Calculated properties

| formula | theory | remark | result |
|---|---|---|---|
| hexagonal TaSi2(10-10) on trigonal Sc2C(01-11) | r²SCAN+rVV10 | - | work per unit area to separate the interface into two free surfaces 3.24 J m⁻²; shortest distance across the interface 1.83 Å; work function of TaSi2 minus that of Sc2C 1.39 eV |
| tetragonal PdHg(101) on rutile RuO2(110) | r²SCAN+rVV10 | - | work per unit area to separate the interface into two free surfaces 1.29 J m⁻²; shortest distance across the interface 2.08 Å; work function of PdHg minus that of RuO2 -0.75 eV |
| tetragonal YSi2(103) on bcc Nb(110) | r²SCAN+rVV10 | - | work per unit area to separate the interface into two free surfaces 3.59 J m⁻²; shortest distance across the interface 2.50 Å; work function of YSi2 minus that of Nb -0.37 eV |
| R3m MoS2(0001) on Fm-3m ZrO2(111) | r²SCAN+rVV10 | - | work per unit area to separate the interface into two free surfaces 0.35 J m⁻²; shortest distance across the interface 3.05 Å; interface dipole 0.08 eV |
| pyrite-type PdAs2(100) on tetragonal FeGa3(001) | r²SCAN+rVV10 | this method failed a lab check: work of separation | work per unit area to separate the interface into two free surfaces 1.88 J m⁻² |
| cubic Pd3Sn(111) on cubic ScPt3(111) | r²SCAN+rVV10 | - | work per unit area to separate the interface into two free surfaces 3.68 J m⁻²; shortest distance across the interface 2.82 Å; work function of Pd3Sn minus that of ScPt3 -0.18 eV |
| hexagonal BeO(10-10) on monoclinic PaOBr3(001) | r²SCAN+rVV10 | - | work per unit area to separate the interface into two free surfaces 0.18 J m⁻²; shortest distance across the interface 2.81 Å; interface dipole 0.47 eV |
| rock-salt KH(110) on trigonal Si3N4(10-10) | r²SCAN+rVV10 | - | work per unit area to separate the interface into two free surfaces 2.07 J m⁻²; shortest distance across the interface 1.47 Å; interface dipole -1.27 eV |